DFT results

nickel cobalt vanadium oxide (Ni₂CoV₂O₈) in Cmce, #64 was studied in r2SCAN+U shifted to the HSE06 gap, where its lowest photon energy with direct absorption coefficient α_dir ≥ 1 μm⁻¹ equals 3.50 eV, its computed absorption edge offset above E_g equals 0.15 eV, its lowest photon energy with direct absorption coefficient α_dir ≥ 10 μm⁻¹ equals 3.70 eV, its absorption coefficient at 589 nm from direct transitions equals 0.00 per μm and its η_max of an ideal 0.5 μm thick solar cell (direct transitions only) equals 1.3 %.
potassium lithium plutonium chloride (K₂LiPuCl₆) in P2₁/c, #14 was studied in r2SCAN+rVV10 shifted to the HSE06 gap, where its lowest photon energy with direct absorption coefficient α_dir ≥ 1 μm⁻¹ equals 3.99 eV, its computed absorption edge offset above E_g equals 0.33 eV, its lowest photon energy with direct absorption coefficient α_dir ≥ 10 μm⁻¹ equals 6.21 eV, its absorption coefficient at 589 nm from direct transitions equals 0.00 per μm and its η_max of an ideal 0.5 μm thick solar cell (direct transitions only) equals 0.1 %.
Within r2SCAN shifted to the HSE06 gap, bismuth platinum fluoride (BiPtF₇) in P2₁/c, #14 is found to have a lowest photon energy with direct absorption coefficient α_dir ≥ 1 μm⁻¹ of 4.31 eV, a computed absorption edge offset above E_g of 0.16 eV, a lowest photon energy with direct absorption coefficient α_dir ≥ 10 μm⁻¹ of 4.47 eV, an absorption coefficient at 589 nm from direct transitions of 0.00 per μm and a η_max of an ideal 0.5 μm thick solar cell (direct transitions only) of 0.0 %.
Within r2SCAN shifted to the HSE06 gap + SOC, CsTlIBr in R3m is found to have a lowest photon energy with direct absorption coefficient α_dir ≥ 1 μm⁻¹ of 3.63 eV, a computed absorption edge offset above E_g of 0.12 eV, a lowest photon energy with direct absorption coefficient α_dir ≥ 10 μm⁻¹ of 4.14 eV, an absorption coefficient at 589 nm from direct transitions of 0.00 per μm and a η_max of an ideal 0.5 μm thick solar cell (direct transitions only) of 0.8 %.
C₁₈H₁₂Br₂F₄N₂ in P1̄, #2 was studied in r2SCAN+rVV10 shifted to the HSE06 gap, where its lowest photon energy with direct absorption coefficient α_dir ≥ 1 μm⁻¹ equals 4.22 eV, its computed absorption edge offset above E_g equals 0.01 eV, its lowest photon energy with direct absorption coefficient α_dir ≥ 10 μm⁻¹ equals 4.27 eV, its absorption coefficient at 589 nm from direct transitions equals 0.00 per μm and its η_max of an ideal 0.5 μm thick solar cell (direct transitions only) equals 0.0 %.
C10H22N4S2 in P21/c was studied in r2SCAN+rVV10 shifted to the HSE06 gap, where its lowest photon energy with direct absorption coefficient α_dir ≥ 1 μm⁻¹ equals 5.98 eV, its computed absorption edge offset above E_g equals 0.06 eV, its lowest photon energy with direct absorption coefficient α_dir ≥ 10 μm⁻¹ equals 6.10 eV, its absorption coefficient at 589 nm from direct transitions equals 0.00 per μm and its η_max of an ideal 0.5 μm thick solar cell (direct transitions only) equals 0.0 %.
Within r2SCAN+U shifted to the HSE06 gap, LiMnGaF6 in P-31c is found to have a lowest photon energy with direct absorption coefficient α_dir ≥ 1 μm⁻¹ of 6.58 eV, a computed absorption edge offset above E_g of 0.97 eV, a lowest photon energy with direct absorption coefficient α_dir ≥ 10 μm⁻¹ of 8.66 eV, an absorption coefficient at 589 nm from direct transitions of 0.00 per μm and a η_max of an ideal 0.5 μm thick solar cell (direct transitions only) of 0.0 %.
Within r2SCAN+rVV10 shifted to the HSE06 gap, C₈H₂₆Br₆O₄S₄Te in P1̄, #2 is found to have a lowest photon energy with direct absorption coefficient α_dir ≥ 1 μm⁻¹ of 3.42 eV, a computed absorption edge offset above E_g of 0.06 eV, a lowest photon energy with direct absorption coefficient α_dir ≥ 10 μm⁻¹ of 3.44 eV, an absorption coefficient at 589 nm from direct transitions of 0.00 per μm and a η_max of an ideal 0.5 μm thick solar cell (direct transitions only) of 1.6 %.
Within r2SCAN+rVV10 shifted to the HSE06 gap, NaSbBr₂Cl₄ in P4₂/m, #84 is found to have a lowest photon energy with direct absorption coefficient α_dir ≥ 1 μm⁻¹ of 2.88 eV, a computed absorption edge offset above E_g of 0.09 eV, a lowest photon energy with direct absorption coefficient α_dir ≥ 10 μm⁻¹ of 3.26 eV, an absorption coefficient at 589 nm from direct transitions of 0.00 per μm and a η_max of an ideal 0.5 μm thick solar cell (direct transitions only) of 5.9 %.
Within r2SCAN shifted to the HSE06 gap, calcium copper palladium fluoride (CaCuPdF₆) in P4₂nm, #102 is found to have a lowest photon energy with direct absorption coefficient α_dir ≥ 1 μm⁻¹ of 3.59 eV, a computed absorption edge offset above E_g of 0.05 eV, a lowest photon energy with direct absorption coefficient α_dir ≥ 10 μm⁻¹ of 3.63 eV, an absorption coefficient at 589 nm from direct transitions of 0.00 per μm and a η_max of an ideal 0.5 μm thick solar cell (direct transitions only) of 0.8 %.
Within r2SCAN+rVV10 shifted to the HSE06 gap, C₁₅H₁₀Cl₂N₄O₂ in P1̄, #2 is found to have a lowest photon energy with direct absorption coefficient α_dir ≥ 1 μm⁻¹ of 3.60 eV, a computed absorption edge offset above E_g of 0.00 eV, a lowest photon energy with direct absorption coefficient α_dir ≥ 10 μm⁻¹ of 4.24 eV, an absorption coefficient at 589 nm from direct transitions of 0.00 per μm and a η_max of an ideal 0.5 μm thick solar cell (direct transitions only) of 0.9 %.
Within r2SCAN+rVV10 shifted to the HSE06 gap, C₁₇H₁₃FO₂ in P1̄, #2 is found to have a lowest photon energy with direct absorption coefficient α_dir ≥ 1 μm⁻¹ of 3.38 eV, a computed absorption edge offset above E_g of 0.03 eV, a lowest photon energy with direct absorption coefficient α_dir ≥ 10 μm⁻¹ of 3.44 eV, an absorption coefficient at 589 nm from direct transitions of 0.00 per μm and a η_max of an ideal 0.5 μm thick solar cell (direct transitions only) of 1.6 %.
C6H6Cl2KNO3S in P21/c was studied in r2SCAN+rVV10 shifted to the HSE06 gap, where its lowest photon energy with direct absorption coefficient α_dir ≥ 1 μm⁻¹ equals 4.49 eV, its computed absorption edge offset above E_g equals 0.09 eV, its lowest photon energy with direct absorption coefficient α_dir ≥ 10 μm⁻¹ equals 4.69 eV, its absorption coefficient at 589 nm from direct transitions equals 0.00 per μm and its η_max of an ideal 0.5 μm thick solar cell (direct transitions only) equals 0.0 %.
C₈H₁₆N₄O₅ in P2₁, #4 was studied in r2SCAN+rVV10 shifted to the HSE06 gap, where its lowest photon energy with direct absorption coefficient α_dir ≥ 1 μm⁻¹ equals 5.73 eV, its computed absorption edge offset above E_g equals 0.05 eV, its lowest photon energy with direct absorption coefficient α_dir ≥ 10 μm⁻¹ equals 5.87 eV, its absorption coefficient at 589 nm from direct transitions equals 0.00 per μm and its η_max of an ideal 0.5 μm thick solar cell (direct transitions only) equals 0.0 %.
C14H8F16I2N2 in P-1 was studied in r2SCAN+rVV10 shifted to the HSE06 gap, where its lowest photon energy with direct absorption coefficient α_dir ≥ 1 μm⁻¹ equals 5.56 eV, its computed absorption edge offset above E_g equals 0.08 eV, its lowest photon energy with direct absorption coefficient α_dir ≥ 10 μm⁻¹ equals 6.33 eV, its absorption coefficient at 589 nm from direct transitions equals 0.00 per μm and its η_max of an ideal 0.5 μm thick solar cell (direct transitions only) equals 0.0 %.
magnesium manganese bromide (MgMn₃Br₈) in R3̄m, #166 was studied in r2SCAN+U+rVV10 shifted to the HSE06 gap, where its lowest photon energy with direct absorption coefficient α_dir ≥ 1 μm⁻¹ equals 5.13 eV, its computed absorption edge offset above E_g equals 0.84 eV, its lowest photon energy with direct absorption coefficient α_dir ≥ 10 μm⁻¹ equals 5.64 eV, its absorption coefficient at 589 nm from direct transitions equals 0.00 per μm and its η_max of an ideal 0.5 μm thick solar cell (direct transitions only) equals 0.0 %.